First-principles data

Mo at the coincidence heterointerface of Ir(111) on Si-terminated 3C-SiC(111), lowest-energy site, one solute atom per 0.77 nm², 4:3 surface unit cell match, twist angle 30°, SiC strain 1.9% and 1.9% by DFT (r2SCAN) (remark: an idealized interface, with no sites tried inside the SiC) -> shortest Mo-Ir distance from the solute 2.64 Å, Bader charge of the Mo solute 1.24 e, Hirshfeld magnetic moment of the Mo solute 0.00 μB, Voronoi volume of the Mo solute 14.0 Å³